| crystal | symmetry | case | functional | remark | result |
|---|---|---|---|---|---|
| sodium lithium zinc chloride (NaLiZnCl<sub>4</sub>) | Pc | - | r2SCAN+rVV10 | - | calculated density 2.24 g/cm^3; energy above the convex hull of competing phases 48 meV atom⁻¹; atomisation energy per atom 3.18 eV atom⁻¹ |
| Lu3TlN | Pm-3m | - | r2SCAN | - | magnetic moment per atom 0.00 μ_B/atom |
| zirconium vanadium hydride (ZrV<sub>2</sub>H<sub>3</sub>) | P4/nmm | - | r2SCAN | the magnetic order is undecided | highest magnetic moment on any atom 0.77 μ_B; net magnetization 0.15 T; absolute DOS spin polarization at E<sub>F</sub> 9 % |
| lithium yttrium copper phosphide (LiYCu<sub>2</sub>P<sub>2</sub>) | P-3m1 | - | PBEsol | - | calculated bandgap 0.00 eV |
| Sr<sub>5</sub>Sn<sub>3</sub> intermetallic | I4/mcm | - | r2SCAN | - | ΔE<sub>f</sub> -0.76 eV atom⁻¹ |
| sodium nickel fluoride (Na<sub>2</sub>NiF<sub>5</sub>) | P4/m | - | r2SCAN+U | - | G-modulus 13 GPa; modulus of elasticity 34 GPa |
| Ag<sub>2</sub>KPS<sub>4</sub> | I-42m | gap: HSE06, wavelength: 589, thickness: 500 | an independent-particle absorption spectrum (r2SCAN, shifted to HSE06's gap) | - | calculated optical absorption edge minus bandgap 1.16 eV; difference in optical absorption threshold between polarizations 0.10 eV; optical absorption coefficient α at 589 nm 0.00 per μm; theoretical maximum solar cell efficiency for a film 500 nm thick 1.3 %; refractive index at 589 nm 2.42; double refraction for 589 nm light 0.150 |
| Li<sub>2</sub>CoIn intermetallic | I-4m2 | - | r2SCAN | - | highest zone-centre vibrational wavenumber excluding the longitudinal-optical (LO) shift 404 cm^-1; lowest optic-mode frequency ω<sub>opt</sub>,min 151 cm^-1; r.m.s. frequency √⟨ω²⟩ of the vibrational modes 257 cm^-1 |
| In<sub>3</sub>AsSe<sub>2</sub>S | Pmn2<sub>1</sub> | - | HSE06+D3 | - | cell volume per atom 27.1 Å³ per atom |
| YbK<sub>2</sub>H<sub>2</sub>F<sub>2</sub> | I4/mmm | - | r2SCAN+rVV10 | - | calculated density 3.54 g/cm^3; energy above the convex hull of competing phases 108 meV atom⁻¹; atomisation energy per atom 3.41 eV atom⁻¹ |
| Li2Pb2Te3 | R-3m | - | DD-r2SCANH with spin-orbit coupling | - | smallest vertical gap relative to the band gap E<sub>g</sub>, both from DD-r2SCANH 0.00 eV |
| zircon-type ScAsO4 | I41/amd | - | HSE06 | - | calculated direct band gap 6.00 eV |
| Ga<sub>9</sub>As<sub>7</sub>S<sub>2</sub>Cl<sub>2</sub> | Imm2 | temperature: 300, bands: hse06, carriers: electrons, doping: 19 | perturbation theory (r2SCAN) | - | ε<sub>∞</sub> (AMSET input) 7.9 |
| ZnAl<sub>3</sub> intermetallic | Pm-3m | wavelength: 200, thickness: 10 | r2SCAN, for the best-conducting or the mean polarisation | - | lowest plasmon energy ħω_p (highest-conductivity or averaged polarization) 15.84 eV |
| CeNiPb | F-43m | temperature: 300 | r2SCAN | - | largest eigenvalue of κ<sub>lat</sub> (r2SCAN, phonon BTE, T = 300 K) 7.31 W/mK; lowest principal lattice thermal conductivity at 300 K from the phonon Boltzmann equation with r2SCAN force constants 7.31 W/mK; max/min LTC anisotropy at 300 K (DFT-r2SCAN + BTE) 1.00; isotopically pure average lattice thermal conductivity at 300 K (r2SCAN, BTE) 7.37 W/mK; mean fractional phonon linewidth at T = 300 K from r²SCAN Boltzmann transport calculations 0.9 %; phonon mean free path at 50% cumulative lattice thermal conductivity at 300 K (BTE, r2SCAN) 36.2 nm |
| K2NbO2N | Cmc21 | - | r2SCAN+rVV10 | - | ΔE<sub>f</sub> -1.95 eV atom⁻¹ |